1. cubic CuAl (space group No. 198): r²SCAN permittivity at 633 nm (ε1) -25, permittivity at 633 nm (ε2) 53
2. Ba2Pt3AgIn4 (space group P-4m2): r²SCAN permittivity at 633 nm (ε1) -7.6, permittivity at 633 nm (ε2) 16
3. monoclinic Pd₈PtSb₂ (space group No. 12): r²SCAN permittivity at 633 nm (ε1) -7.2, permittivity at 633 nm (ε2) 19
4. cubic YbCu₄Cd (space group No. 216): r²SCAN permittivity at 633 nm (ε1) -4.0, permittivity at 633 nm (ε2) 18
5. cubic Ba₄CrTa₃O₁₂ (space group No. 229): r2SCAN+U permittivity at 633 nm (ε1) 2.2, permittivity at 633 nm (ε2) 0.32
6. PtCuAgIn (space group F-43m): r²SCAN permittivity at 633 nm (ε1) -8.6, permittivity at 633 nm (ε2) 5.3
7. Eu5Bi3 (space group P63/mcm): r2SCAN+rVV10 permittivity at 633 nm (ε1) 11, permittivity at 633 nm (ε2) 8.9
8. orthorhombic CaScZn₁₀ (space group No. 47): r²SCAN permittivity at 633 nm (ε1) 2.5, permittivity at 633 nm (ε2) 23
9. tetragonal LaIr₄B₄ (space group No. 86): r²SCAN permittivity at 633 nm (ε1) 12, permittivity at 633 nm (ε2) 19
10. cubic MgPdAgGa (space group No. 216): r²SCAN permittivity at 633 nm (ε1) -9.4, permittivity at 633 nm (ε2) 1.4
11. tetragonal SrScAs (space group No. 129): r2SCAN+rVV10 permittivity at 633 nm (ε1) 4.0, permittivity at 633 nm (ε2) 3.7
12. tetragonal SrSc₄Ni₅ (space group No. 123): r²SCAN permittivity at 633 nm (ε1) -2.1, permittivity at 633 nm (ε2) 8.2
13. monoclinic ScPd₄Sn (space group No. 12): r²SCAN permittivity at 633 nm (ε1) -4.6, permittivity at 633 nm (ε2) 18
14. orthorhombic Na₃Sr₇Pt₂ (space group No. 65): r²SCAN permittivity at 633 nm (ε1) -7.7, permittivity at 633 nm (ε2) 5.2
15. D019 Fe₃Ge (space group No. 194): r²SCAN permittivity at 633 nm (ε1) 0.53, permittivity at 633 nm (ε2) 22
16. rhombohedral Ta₂CSb₂ (space group No. 166): r2SCAN+rVV10 permittivity at 633 nm (ε1) 6.6, permittivity at 633 nm (ε2) 20